1. Cr2Ta2C3 [P-1], neutral Cr interstitial, 35-atom cell: r2SCAN D(E) averaged from about 0.4 eV below to about 0.4 eV above E_F 0.501 states/eV per atom
2. ScHf2B6 [P-31m], W substituting for Hf, 1 in 12: HSE06 D(E) averaged from about 0.4 eV below to about 0.4 eV above E_F 0.104 states/eV per atom
3. Zr2Ir3PtSi4 [P-4m2], neutral Zr interstitial, 30-atom cell: r2SCAN D(E) averaged from about 0.4 eV below to about 0.4 eV above E_F 0.363 states/eV per atom
4. L12 VRh3, Au(Rh) defect, on 1 of 24 sublattice sites: LDA (VWN) D(E) averaged from about 0.4 eV below to about 0.4 eV above E_F 0.827 states/eV per atom
5. CaLa2Zn [Immm], La(Zn)× defect, 36-atom supercell: HISS D(E) averaged from about 0.4 eV below to about 0.4 eV above E_F 0.729 states/eV per atom
6. CaCu5-type YCo5, Cu(Co) defect (6-fold site), doped with 3.33% copper: PBEsol D(E) averaged from about 0.4 eV below to about 0.4 eV above E_F 1.402 states/eV per atom, spin polarization near the Fermi level -65.58 %, total magnetic moment per cell 39.29 μB, maximum site-projected spin moment 1.464 μB
7. Zr3Ru4Ga [C2/m]: r2SCAN D(E) averaged from about 0.4 eV below to about 0.4 eV above E_F 0.382 states/eV per atom
8. PdAl3 [P2_1/m]: vdW-DF2 D(E) averaged from about 0.4 eV below to about 0.4 eV above E_F 0.280 states/eV per atom
9. Pt2Pd3 [I4/mmm]: PBEsol D(E) averaged from about 0.4 eV below to about 0.4 eV above E_F 1.620 states/eV per atom
10. Ti2Nb4CN5 [P1], B(N) defect (site 1 of 5), on 1 of 15 sublattice sites: HSE12s D(E) averaged from about 0.4 eV below to about 0.4 eV above E_F 0.326 states/eV per atom
11. Ti3Fe4P4 [Immm], vanadium dopant on a Ti site (6-fold site), on 1 of 9 sublattice sites: r2SCAN D(E) averaged from about 0.4 eV below to about 0.4 eV above E_F 0.651 states/eV per atom
12. Ti4TaNb3Ru8 [R-3m], W(Ti) defect (site 1 of 2), doped with 8.33% tungsten: r2SCAN D(E) averaged from about 0.4 eV below to about 0.4 eV above E_F 0.661 states/eV per atom